r2SCAN ΔSCF on r2SCAN+rVV10 geometries gives an O atom (in Cl2HOTi; bonded to H and Ti, and to Ti of the surface) of the adsorbed product of the step O-TiCl3* + H2O → O-TiCl2(OH)* + HCl (earlier: TiCl4 binds at O-H and loses Cl as HCl) on hydroxylated anatase TiO2 (001) facet with 4.7 singly coordinated OH groups per nm² (surface concentration Γ = 0.78 nm⁻²) (remark: not checked against measurements; the real surface's full reconstruction is left out; the product may have lower forms) a XPS chemical shift of O 1s vs. O bonded to 2 H in H2O(g) of -2.54 eV and a ΔBE_initial(O 1s) vs. O bonded to 2 H in H2O(g) of 1.07 eV.
r2SCAN ΔSCF on HSE06 geometries gives an O atom (bonded to 4 Hf at 2.08 to 2.25 Å; 2.6 Å from the defect's centre; 5.1 Å into the monoclinic HfO2 from the interface) at an O vacancy (charge -2; 5.9 Å into the monoclinic HfO2 from the interface) in a stack of (001)-oriented monoclinic HfO2 on amorphous SiO2 (remark: atoms' shifts narrowly missed their lab check; one small model of the interface) an O 1s core-level shift relative to the mean binding energy inside the defect-free monoclinic HfO2 of -0.09 eV.
HSE06 ΔSCF on r2SCAN geometries predicts that an O atom (neighbours Ga at 1.89 Å (which has 4 O), Zn at 2.01 Å (4 O), Zn at 2.15 Å (3 O), In at 2.21 Å (6 O); 2.66 Å from the defect) at interstitial H (charge -1; as H on metal; nearest metals Zn at 1.6 Å, Zn at 1.7 Å, In at 3.1 Å, In at 3.4 Å and Zn at 3.4 Å) in amorphous oxide with a metal composition of In:Ga:Zn = 5:1:6 (remark: not checked against measurements; a learned potential made the glass; usually not the lowest form at this charge; includes a lasting rearrangement of the glass; without the cell's charged background, about 0.2 eV higher per unit of positive charge) has a ΔBE(O 1s) relative to the O mean in the defect-free film of 0.58 eV.
LAK ΔSCF on r2SCAN geometries gives an O atom (neighbours Zn at 1.98 Å (which has 4 O), In at 2.11 Å (5 O), In at 2.22 Å (6 O), In at 2.26 Å (4 O); 2.67 Å from the defect) at an O vacancy holding one H (charge +1; as H on metal; the missing O was bonded to 4 In; nearest metals In at 2.0 Å, In at 2.4 Å, In at 2.4 Å, In at 2.9 Å and In at 3.4 Å) in amorphous indium-zinc oxide (5:1 In:Zn) (remark: not checked against measurements; a learned potential made the glass; without the cell's charged background, about 0.2 eV higher per unit of positive charge) a ΔBE(O 1s) relative to the O mean in the defect-free film of 0.70 eV.
HSE06 ΔSCF predicts that an O atom (bonded to 1 H at 0.97 Å and 3 In at 2.11 to 2.35 Å; bonded to the added H; 2.3 Å into the amorphous In2O3 from the interface) at an O vacancy with added NH (charge +5; spin moment 1 μB; 1.3 Å into the amorphous In2O3 from the interface) in a stack of bilayer of a-HfO2 on top of a-In2O3 (remark: atoms' shifts narrowly missed their lab check; one small model of the interface; the mean of any spin-split line; includes a wider rearrangement of the stack; atoms move off their sites; the passivant doesn't stay bonded at the defect) has an O 1s binding energy shift relative to the average inside the defect-free amorphous In2O3 of 2.48 eV.
PBEsol ΔSCF on r2SCAN geometries gives an O atom (bonded to 3 Al at 1.73 to 1.82 Å; 2.6 Å from the defect's centre; 3.7 Å into the amorphous Al2O3 from the electrode's outer plane) at N on O's site (2.1 Å into the amorphous Al2O3 from the electrode's outer plane) in a stack of TiN(001)–amorphous Al2O3–TiN(001) junction (remark: atoms' shifts narrowly missed their lab check; one small model of the interface; the stack has a lower, rebuilt form; the shift's zero is unsure by a few tenths of an eV) an O 1s CLS vs. the mean BE 3–5.5 Å from the metal in defect-free a-Al2O3 of -0.34 eV, an initial-state binding-energy shift ΔE_init of O 1s w.r.t. the site average in pristine a-Al2O3 at a distance of 3 to 5.5 Å from the metal of -0.28 eV and a final-state (screening) contribution to the O 1s binding-energy shift with respect to the mean peak position 3–5.5 Å from the metal in amorphous Al2O3 without the defect of -0.06 eV.
HSE06 ΔSCF on r2SCAN+rVV10 geometries gives an O atom (in C4H13N2O3Si; bonded to 2 O) of the adsorbed product of the step O-SiH(NMe2)2* + O3 → O-SiH(NMe2)(NMeCH2-OOOH)* (earlier: SiH(NMe2)3 binds at O-H and loses NMe2 as HNMe2) on α-cristobalite SiO2(101) slab with single (Q3) silanols at a coverage of 4.9 nm⁻² (surface concentration Γ = 0.61 nm⁻²) (remark: not checked against measurements; the product may have lower forms; less sure, as electrons probably drifted into a level that the hole pulls down) an O 1s chemical shift relative to O with 2 O neighbors in gas-phase O3 of -6.79 eV.
PBEsol ΔSCF on r2SCAN+rVV10 geometries predicts that an O atom (bonded to Mo) of intact adsorbed MoO2Cl2 on hydroxylated hexagonal La2O3(0001), with 10.0 OH per nm² (coverage 0.83 per nm²) (remark: not checked against measurements; one of several forms of this termination; the surface is metastable, as it has a lower form; partly dissociated, with a bond stretched by over 18%; a bond of the surface opens; a little less sure, as it converged slowly) has an O 1s core-electron binding energy shift (ΔCEBE) relative to O bound to Mo in an isolated MoO2Cl2 molecule of -4.12 eV.
HSE06 ΔSCF gives an O atom (bonded to 2 Si at 1.65 to 1.66 Å with an angle of 145°; 1.7 Å from the defect's centre; 0.1 Å into the Si from the Si/SiO2 interface at the channel's upper face) at a Si dangling bond (backed by two Si and one O) (charge 0; spin moment 1 μB; 0.6 Å into the Si from the Si/SiO2 interface at the channel's upper face) in a stack of HfO2/SiO2 bilayer on (001) silicon (remark: atoms' shifts narrowly missed their lab check; one small model of the interface; the mean of any spin-split line) an O 1s binding energy shift with respect to the same atom without the defect of -0.12 eV.
PBEsol ΔSCF on HSE06 geometries gives an O atom (bonded to 3 Al at 1.83 to 1.85 Å; 2.3 Å from the defect's centre; 2.7 Å into the amorphous Al2O3 from the interface) at an O vacancy (charge 0; 2.8 Å into the amorphous Al2O3 from the interface) in a stack of Al2O3 on Si(001) (remark: atoms' shifts narrowly missed their lab check; one small model of the interface) an O 1s binding energy shift relative to the average inside the defect-free amorphous Al2O3 of -0.21 eV, an initial-state component of the O 1s binding-energy shift, referenced to the average peak position inside the pristine a-Al2O3 of 0.29 eV and a core-hole relaxation contribution to the O 1s chemical shift vs. the defect-free a-Al2O3 interior average of -0.50 eV.
LAK ΔSCF on r2SCAN geometries predicts that an O atom (neighbours Ga at 1.88 Å (which has 4 O), Zn at 2.06 Å (4 O), Zn at 2.09 Å (4 O), In at 2.17 Å (5 O); 2.38 Å from the defect) at an O vacancy (charge +2; the missing O was bonded to 1 Ga and 3 Zn; nearest metals Zn at 2.2 Å, Ga at 2.3 Å, Zn at 2.5 Å, Zn at 2.6 Å and Ga at 3.1 Å) in amorphous oxide with a metal composition of In:Ga:Zn = 1:3:6 (remark: not checked against measurements; a learned potential made the glass; includes a lasting rearrangement of the glass; without the cell's charged background, about 0.2 eV higher per unit of positive charge) has a ΔBE(O 1s) relative to the O mean in the defect-free film of 0.54 eV.
PBEsol ΔSCF on HSE06 geometries gives an O atom (bonded to 2 Si at 1.62 to 1.65 Å with an angle of 146°; 3.3 Å from the defect's centre; 0.7 Å into the amorphous SiO2 from the interface) at a Si dangling bond (backed by two Si and one Ge) with added F (charge 0; 0.3 Å into the Si0.75Ge0.25 from the interface) in a stack of SiO2 on Si0.75Ge0.25(110) pseudomorphic to Si (remark: atoms' shifts narrowly missed their lab check; one small model of the interface) an O 1s binding energy shift relative to the average inside the defect-free amorphous SiO2 of -1.01 eV, an initial-state component of the O 1s binding-energy shift, referenced to the average peak position inside the pristine a-SiO2 of 0.03 eV and a core-hole relaxation contribution to the O 1s chemical shift vs. the defect-free a-SiO2 interior average of -1.04 eV.
HSE06 ΔSCF on r2SCAN geometries gives an O atom (of a hydroxyl; neighbours In at 2.15 Å (which has 5 O), In at 2.16 Å (5 O), In at 2.33 Å (6 O); H at 0.968 Å; 0.97 Å from the defect) at interstitial H (charge +1; as a hydroxyl; nearest metals In at 2.7 Å, In at 2.7 Å, In at 2.9 Å, Zn at 3.1 Å and In at 3.1 Å) in amorphous oxide with a metal composition of In:Ga:Zn = 10:1:1 (remark: a learned potential made the glass; without the cell's charged background, about 0.2 eV higher per unit of positive charge) a ΔBE(O 1s) relative to the O mean in the defect-free film of 2.00 eV.
HSE06 ΔSCF on r2SCAN+rVV10 geometries gives an O atom (bonded to C; one of 3 alike) of intact adsorbed dicobalt hexacarbonyl tert-butylacetylene on clean (-111)-oriented monoclinic HfO2 surface (surface concentration Γ = 0.76 nm⁻²) (remark: not checked against measurements; at best metastable, as a reacted form is lower; less sure, as electrons probably drifted into a level that the hole pulls down) a core-level O 1s binding-energy shift (relative to O bonded to C in gaseous CCTBA) of -1.18 eV.
PBEsol ΔSCF on r2SCAN+rVV10 geometries gives an O atom (bonded to W, and to Ir of the surface) of intact adsorbed WOCl4 on clean Ir(111) surface (surface concentration Γ = 0.98 nm⁻²) (remark: not checked against measurements; partly dissociated, with a bond stretched by over 18%; at best metastable, as a reacted form is lower) an O 1s binding energy shift relative to O bonded to W in gas-phase WOCl4 (work function of the adsorbate-free surface added) of -2.76 eV.
r2SCAN ΔSCF on HSE06 geometries gives an O atom (bonded to 2 Ge at 1.72 to 1.79 Å with an angle of 136°; 4.2 Å from the defect's centre; 1.5 Å into the amorphous GeO2 from the interface) at interstitial H (charge -1; 3.9 Å into the amorphous GeO2 from the interface) in a stack of GeO2 on Ge(001) (remark: atoms' shifts narrowly missed their lab check; one small model of the interface; a bond of the stack has broken) an O 1s binding energy shift relative to the average inside the defect-free amorphous GeO2 of -1.05 eV.